Computed values

With r²SCAN with spin–orbit coupling, we obtain for conduction electrons in monoclinic MgSn(PO4)2 [C2/m, monoclinic] a Seebeck coefficient S at T = 900 K and doping concentration 1e+18 cm⁻³ of -570 uV/K, a Seebeck coefficient S at T = 900 K and doping concentration 1e+19 cm⁻³ of -373 uV/K, a Seebeck coefficient S at T = 900 K and doping concentration 1e+20 cm⁻³ of -187 uV/K and a Seebeck coefficient S at T = 900 K and doping concentration 1e+21 cm⁻³ of -63 uV/K.
Calculations on monoclinic silver arsenate [C2/c, monoclinic] with r2SCAN meta-GGA yield a wavenumber of the most intense infrared band of 768 1/cm, an absolute infrared intensity of the most intense band of 687 km/mol, a sum of IR intensities of 3055 km/mol and a highest longitudinal-optic (LO) polar mode frequency of 810 1/cm.
With r²SCAN with spin–orbit coupling, we obtain for orthorhombic Sr2TaO3N [Cmcm, orthorhombic] a n_i at 900 K of 2.1e+16 cm⁻³.
With r²SCAN+rVV10, we obtain for hexagonal LiAsF6·3H2O [P63mc, hexagonal] an rms vibrational amplitude of lithium along a single axis at T = 0 K of 0.091 angstrom, an rms vibrational amplitude of hydrogen along a single axis at T = 0 K of 0.178 angstrom, an rms vibrational amplitude of arsenic along a single axis at T = 0 K of 0.046 angstrom, an rms vibrational amplitude of oxygen along a single axis at T = 0 K of 0.076 angstrom and an rms vibrational amplitude of fluorine along a single axis at T = 0 K of 0.075 angstrom.
With HSE06 with spin–orbit coupling, we obtain for conduction electrons in rhombohedral strontium tantalum oxide Sr3Ta2O8 [R-3m, rhombohedral] a Seebeck coefficient S at room temperature and doping concentration 1e+18 cm⁻³ of -385 uV/K, a Seebeck coefficient S at room temperature and doping concentration 1e+19 cm⁻³ of -196 uV/K and a Seebeck coefficient S at room temperature and doping concentration 1e+20 cm⁻³ of -60 uV/K.
With r2SCAN meta-GGA, we obtain for monoclinic strontium gadolinium bismuth oxide Sr2GdBiO6 [P21/c, monoclinic] (at T = 300 K) a frequency at 50% cumulative lattice thermal conductivity of 49 1/cm and a frequency at 90% cumulative lattice thermal conductivity of 136 1/cm.
Calculations on Li3FeN2 [Ibam] (at 600 K) with r2SCAN meta-GGA yield a frequency at 50% cumulative lattice thermal conductivity of 144 1/cm and a frequency at 90% cumulative lattice thermal conductivity of 365 1/cm.
With HSE06 with spin–orbit coupling, we obtain for holes in the valence band of tetragonal magnesium zinc tin arsenide MgZnSn2As4 [I-4, tetragonal] a largest ratio of power factor to scattering time at room temperature with a thermopower of at least 100 μV/K in magnitude of 6.1 ×10¹⁰ W/(m K² s) and a largest ratio of power factor to scattering time at 600 K with a thermopower of at least 100 μV/K in magnitude of 26 ×10¹⁰ W/(m K² s).
With r²SCAN with spin–orbit coupling, we obtain for electrons in GeSi3 [P-4m2] (remark: The undoped crystal's own electrons and holes change the coefficient by 10 μV/K or more up to 10¹⁸ per cm³ at 600 K and up to 10¹⁹ at 900 K, and the second set's often at heavier doping and lower temperature too. Those values hang on the gap, and on giving electrons and holes the same relaxation time. r2SCAN usually makes a gap too narrow. HSE06 gives these bands a gap of 0.89 eV) a largest ratio of power factor to scattering time at room temperature of 8.4 ×10¹⁰ W/(m K² s), a largest ratio of power factor to scattering time at 600 K of 33 ×10¹⁰ W/(m K² s) and a largest ratio of power factor to scattering time at 900 K of 73 ×10¹⁰ W/(m K² s).
With r2SCAN meta-GGA, we obtain for rhombohedral cesium hexafluoroarsenate [R-3, rhombohedral] an rms vibrational amplitude of cesium along a single axis at T = 298 K of 0.183 angstrom, an rms vibrational amplitude of arsenic along a single axis at T = 298 K of 0.165 angstrom and an rms vibrational amplitude of fluorine along a single axis at T = 298 K of 0.216 angstrom.
Calculations on CdI2-type hafnium disulfide (at T = 300 K) with r²SCAN+rVV10 yield a median mean free path of heat-carrying phonons of 91 nm, a median velocity of the phonons responsible for heat conduction of 3.1 km s⁻¹ and a κ-weighted median phonon relaxation time of 27 ps.
With r²SCAN with spin–orbit coupling, we obtain for tetragonal CuInGeSe4 [I-4, tetragonal] (remark: The undoped crystal's own electrons and holes change the coefficient by 10 μV/K or more up to 10¹⁸ per cm³ at 900 K, and the second set's often at heavier doping and lower temperature too. Those values hang on the gap, and on giving electrons and holes the same relaxation time. r2SCAN usually makes a gap too narrow. HSE06 gives these bands a gap of 1.64 eV) a Seebeck coefficient S_a of the undoped material at 600 K of -634 uV/K, a Seebeck coefficient S_a of the undoped material at 900 K of -442 uV/K, a Seebeck coefficient along c at zero doping and T = 600 K of -517 uV/K and a Seebeck coefficient along c at zero doping and T = 900 K of -291 uV/K.